First-principles data

Compound & System & Theory & Remark & Energy required for desorption of the etch product [eV] \\
\hline
amorphous ZrF4 & reaction Zr(NMe2)3* + F* → Zr vacancy + ZrF(NMe2)3(g) at a top Zr atom (originally bonded to 6 F), 1.39 nm² cell & rev-vdW-DF2//r2SCAN+rVV10 & not checked against measurements; a state may be metastable; one site of one small amorphous model & 2.79 \\
α-AlF$_3$ (11$\bar{2}$0) & reaction Al(CO)2* + 3 F* → Al vacancy + AlF3(CO)2(g) at a top Al atom (originally bonded to 5 F), lateral cell area of 1.39 nm² & HSE06-D3(BJ)//r2SCAN+rVV10 & not checked against measurements; a state may be metastable & 3.41 \\
fluorinated ($\bar{1}$11)-oriented slab of monoclinic HfO$_2$ with 18.3 × 10¹⁴ fluorine atoms per cm² & reaction Hf(N2H4)2* + 4 F* → Hf vacancy + HfF4(N2H4)2(g) at a top Hf atom (originally bonded to 6 F; already out on the surface, 6.3 Å from its lattice site), rebuilt surface, 1.31 nm² simulation cell & HSE06-D3(BJ)//r2SCAN+rVV10 & not checked against measurements; the surface has many rebuilt forms, and lower ones may exist; the surface is metastable, as it has a lower form & 3.50 \\